Calculated properties

Crystal & Symmetry & System & Functional & Remark & Result \\
\hline
Br$_{6}$GeRbSc & P312, #149 & - & PET-MAD-S 1.6+D3(BJ) (machine-learned potential) & - & lowest optical phonon at the zone centre (negative if imaginary) 17.70 cm⁻¹ \\
LaIr3Ni2 & P6/mmm & Pd substituting for Ni, 1 in 12 & HSE06 & - & density of states within about 0.4 eV of the Fermi level 0.560 states/eV per atom \\
Ba$_{2}$Au$_{2}$Sn intermetallic & Immm, #71 & (100) surface, t$_{film}$ = 7.1 Å & r2SCAN+D3(BJ) & - & work function 2.7 eV \\
Hf$_{2}$Pd intermetallic & Fd$\bar{3}$m, #227 & neutral Pd-on-Hf antisite ($\mathrm{Pd_{Hf}}$) (14-fold site), 24-site supercell, μ_Hf at the Hf-rich limit & HSE06 & doubtful: it includes the strain energy of another functional's geometry & defect formation energy 1.2 eV \\
barium silver antimonide (BaAg$_{3}$Sb$_{2}$) & C2/m, #12 & (110) surface, t$_{film}$ = 4.4 Å & HSE06 & - & electron affinity 3.0 eV \\
Pt$_{5}$InBi intermetallic & P4/mmm, #123 & Cd incorporated on the Bi sublattice ($\mathrm{Cd_{Bi}}$), 1 of 4 replaced & PBEsol & - & density of states within about 0.4 eV of the Fermi level 0.489 states/eV per atom \\
CsCuO & I4/mmm & - & r2SCAN+D3(BJ) & - & computed band gap 1.3 eV \\
RuIr$_{6}$Ga intermetallic & P4/mmm, #123 & Ag incorporated on the Ru sublattice ($\mathrm{Ag_{Ru}}$), 1 of 4 replaced & r2SCAN & - & density of states within about 0.4 eV of the Fermi level 0.760 states/eV per atom \\